Calculated properties

1. AuPt/amorphous SiO2 gate stack: r2SCAN meta-GGA (remark: a learned potential made the glass) WF_eff 5.04 eV, electrode work function (WF) after interface cleavage 5.28 eV, unrelaxed work of separation 0.229 J/m^2
2. Pt3Sb/amorphous SiO2 gate stack: r2SCAN meta-GGA (remark: a learned potential made the glass) WF_eff 4.75 eV, electrode work function (WF) after interface cleavage 4.70 eV, unrelaxed work of separation 0.057 J/m^2
3. AlSr/amorphous HfO2 gate stack: r2SCAN meta-GGA (remark: a learned potential made the glass; this method failed a lab check: effective work function on HfO₂) WF_eff 3.30 eV
4. Sc3Pt/amorphous ZrO2 gate stack: r2SCAN meta-GGA (remark: a learned potential made the glass; this method failed a lab check: effective work function on HfO₂) WF_eff 3.61 eV
5. Al3Ba/amorphous HfSiO4 gate stack: r2SCAN meta-GGA (remark: a learned potential made the glass; this method failed a lab check: effective work function on HfO₂) WF_eff 3.63 eV
6. Mg3Ba/amorphous SiO2 gate stack: r2SCAN meta-GGA (remark: a learned potential made the glass) WF_eff 2.90 eV, electrode work function (WF) after interface cleavage 2.28 eV
7. CrHf/amorphous HfSiO4 gate stack: r2SCAN meta-GGA (remark: a learned potential made the glass; this method failed a lab check: effective work function on HfO₂) WF_eff 3.93 eV
8. Ni on amorphous ZrO2: r2SCAN meta-GGA (remark: a learned potential made the glass; this method failed a lab check: effective work function on HfO₂) WF_eff 4.30 eV
9. PtSn/amorphous HfO2 gate stack: r2SCAN meta-GGA (remark: a learned potential made the glass; this method failed a lab check: effective work function on HfO₂) WF_eff 4.43 eV